First-principles data

Compound; Symmetry; Theory; Remark; Mixing energy relative to AlB2N3 and AlB2P3 in the I-4m2 structure [meV per atom]
Al2B4P5N; C222; r2SCAN+rVV10; doubtful: it includes the strain energy of another functional's geometry; 285.7
monoclinic Al2B4N3P3; C2, no. 5; GGA-PBEsol; doubtful: the cell and its end members may not have kept one structure; 387.8